Simulation summary

## free-standing (001) slab of polar orthorhombic (Pca21) Hf0.5Zr0.5O2 with 6 cation layers, alternating hafnium and zirconium planes, polar c axis, oxygen replaced with chlorine in a 1:2 ratio, 1 O replaced for every 26 Å² of each face, faces designated by the polarization as cut
r2SCAN+rVV10 results
remark: not checked against measurements; the film left that phase as it relaxed, and what it became depends on the search
surface excess energy per unit area, averaged over the top and bottom surfaces and referenced to the crystal and free HCl and H2O at 0 K: 1.229 J/m2
total energy referenced to the monoclinic (P21/c) bulk crystal and isolated HCl and H2O at T = 0 K: 377.4 meV per cation
vacuum level difference between the polar faces (positive minus negative): -0.07 eV

## free-standing (111) slab of polar orthorhombic (Pca21) HfO2 with 5 cation layers, c as the polar axis, uptake of 1 HCl per surface in a 45 Å² cell
PBEsol on r2SCAN+rVV10 geometries results
remark: not checked against measurements; includes the effect of the field from its faces' net charge
surface excess energy per unit area relative to the parent crystal and gaseous HCl at 0 K, averaged over both sides: 0.787 J/m2
excess energy over the bulk monoclinic (P21/c) polymorph and free HCl molecules at 0 K: 280.7 meV per cation
integral adsorption energy per HCl, starting from the uncovered film (negative for exothermic uptake): -1.779 eV

## m-ZrO2 (001) slab in vacuum (P21/c, 4 cation layers), uncapped, lattice free to relax in plane, pre-relaxation areas
HSE06 on r2SCAN+rVV10 geometries results
remark: not checked against measurements; the film left that phase as it relaxed, and what it became depends on the search
slab energy in excess of the bulk crystal divided by the total area of both surfaces: 0.877 J/m2
energy difference E − E_m (m: bulk monoclinic P21/c phase): 367.4 meV per cation
size of the vacuum-level shift from one face to the other: 0.00 eV